Computed values

Q: What does r2SCAN ΔSCF on r2SCAN+rVV10 geometries give for an N atom (in C10H24N3W; bonded to C and W, and to Al of the surface) of reacted W(NtBu)2(NMe2)2 (split into C10H24N3W (on Al and N) and C2H6N (on Al)) on AlN(10-10) (clean surface) (at a coverage of 0.59/nm²) (remark: not checked against measurements; other products may be lower)?
A: The core-level N 1s binding-energy shift (relative to N bonded to C and W in gaseous W(NtBu)2(NMe2)2) is 0.48 eV, the initial-state part of the N 1s shift (relative to N bonded to C and W in gaseous W(NtBu)2(NMe2)2) is 1.54 eV and the final-state (screening) part of the N 1s shift (relative to N bonded to C and W in gaseous W(NtBu)2(NMe2)2) is -1.06 eV.

Task: estimate the r2SCAN ΔSCF on r2SCAN+rVV10 geometries result for an N atom (bonded to 2 C and Si; accepting an H bond from O) of intact adsorbed SiH2(NEt2)2 on hydroxylated monoclinic ZrO2 (-111) facet with 4.5 μ-OH groups per nm² (at a coverage of 0.75/nm²) (remark: not checked against measurements; a bond of the surface opens).
Answer: core-level N 1s binding-energy shift relative to N bonded to 2 C and Si in gaseous SiH2(NEt2)2 -0.67 eV, initial-state part of the N 1s shift (relative to N bonded to 2 C and Si in gaseous SiH2(NEt2)2) 0.64 eV and final-state (screening) part of the N 1s shift (relative to N bonded to 2 C and Si in gaseous SiH2(NEt2)2) -1.31 eV

Q: What does HSE06 ΔSCF on r2SCAN+rVV10 geometries give for an N atom (in Cl4H3N2Si2; bonded to 2 H and N; donating an H bond to N) of the adsorbed product of the step N-Si(SiCl3)Cl2* + N2H4 → N-Si(SiCl3)Cl(NHNH2)* + HCl (earlier: Si2Cl6 binds at N-H and loses Cl as HCl; SiCl3 = trichlorosilyl) on β-Si3N4(0001) with 6.0 NH2 and 6.0 NH per nm² (coverage 0.67 per nm²) (remark: not checked against measurements; the product may have lower forms)?
A: The BE(N 1s) − BE(N 1s, N bonded to 2 H and N in N2H4 gas) is -1.67 eV.

Q: What does RPBE ΔSCF on r2SCAN+rVV10 geometries give for an N atom (in C6H18N3Ti; bonded to 2 C and Ti) of the adsorbed product of the step Ti(NMe2)4 → Ti(NMe2)3* + NMe2* on Ir(111) (clean surface) (at a coverage of 0.98/nm²) (remark: not checked against measurements; the product may have lower forms; the hole is probably overscreened in this small cell)?
A: The N 1s BE shift vs. N bonded to 2 C and Ti in Ti(NMe2)4(g) (adsorbate-free surface WF added) is 0.37 eV.

Task: estimate the RPBE ΔSCF on r2SCAN+rVV10 geometries result for an N atom (in C8H24N4Ta; bonded to 2 C and Ta; one of 3 alike) of reacted Ta(NMe2)5 (split into C8H24N4Ta (on Mo and O) and C2H6N (on Mo)) on Mo(110) surface with a 1/2 ML (2×1) oxygen overlayer in threefold sites (at a coverage of 0.89/nm²) (remark: not checked against measurements; other products may be lower; the hole is probably overscreened in this small cell).
Answer: core-level N 1s binding-energy shift (relative to N bonded to 2 C and Ta in gaseous Ta(NMe2)5, a mean over 5 such atoms, after adding the adsorbate-free surface's work function) 0.52 eV

Task: estimate the PBEsol ΔSCF on r2SCAN+rVV10 geometries result for an N atom (bonded to 3 C and Al) of intact adsorbed AlH3(NEtMe2) on bare Cu(111) (coverage 1.14 per nm²) (remark: not checked against measurements; at best metastable, as a reacted form is lower; the hole is probably overscreened in this small cell).
Answer: core-level N 1s binding-energy shift (relative to N bonded to 3 C and Al in gaseous AlH3(NEtMe2), after adding the adsorbate-free surface's work function) -0.27 eV

Q: What does HSE06 ΔSCF on r2SCAN+rVV10 geometries give for an N atom (in C6H18N3Zr; bonded to 2 C and Zr, and to Al of the surface) of the adsorbed product of the step O-H* + Zr(NMe2)4 → O-Zr(NMe2)3* + HNMe2 on α-Al2O3(0001) chlorinated to 5.1 terminal Cl and 5.1 bridging OH per nm² (at a coverage of 0.73/nm²) (remark: not checked against measurements; the product may have lower forms)?
A: The ΔBE(N 1s) relative to N bound to 2 C and Zr in Zr(NMe2)4(g) is 3.07 eV.

Task: estimate the HSE06 ΔSCF result for an N atom (bonded to 1 Si at 1.77 Å and 3 Ga at 1.93 to 2.00 Å; bonded to the added Si; 1.6 Å into the GaN from the interface at the Ga face (0001) of GaN) at a Ga dangling bond (backed by three N) with Si in place of the Ga (charge +1; spin moment 1 μB; 0.9 Å into the GaN from the interface at the Ga face (0001) of GaN) in a stack of GaN with SiO2 films on its polar faces (remark: atoms' shifts narrowly missed their lab check; one small model of the interface; the mean of any spin-split line).
Answer: N 1s core-level shift relative to the mean binding energy inside defect-free GaN 0.62 eV